{"compound": "Ti3TaNb2Ge4", "space_group": "Amm2", "method": "OFR2", "remark": "doubtful: it includes the strain energy of another functional's geometry", "ΔE_mix vs. Amm2 Ti3Ta3Ge4 and Amm2 Ti3Nb3Ge4 [meV/atom]": 7.200}
{"compound": "Y5PtAu4", "space_group": "P4/mmm", "system": "(110) surface, 10.0 Å film", "method": "DFT (r2SCAN)", "work function Φ [eV]": 3.3}
{"compound": "Pd2AuCu3", "space_group": "P4/mmm", "method": "EAM (force field)", "elastic constant C11 [GPa]": 121.8, "elastic constant C12 [GPa]": 145.0, "elastic constant C13 [GPa]": 130.2, "elastic constant C33 [GPa]": 164.9, "elastic constant C44 [GPa]": 69.07}
{"compound": "Cu2GeSe2Te", "space_group": "Imm2", "system": "(100) surface, 6.1 Å film", "method": "DFT (r2SCAN)", "γ_surf [J/m^2]": 0.4}